{"formula": "HfCl4 adsorbed on bare tetragonal W2N(001), of the β-Mo2N type", "case": "coverage 0.68 per nm², intact", "xc": "rev-vdW-DF2", "remark": "the surface is metastable, as it has a lower form", "d_min(Hf_ads-W_surf) [Å]": 2.92}
{"formula": "Hf(OEt)4 adsorbed on bare W(110)", "case": "molecularly adsorbed at 0.67 per nm²", "xc": "r2SCAN+rVV10", "d_min(Hf_ads-W_surf) [Å]": 2.78, "d_min(O_ads-W_surf) [Å]": 2.08, "largest Δd(Hf-O) on adsorption [Å]": 0.218, "largest Δd(C-O) on adsorption [Å]": 0.037}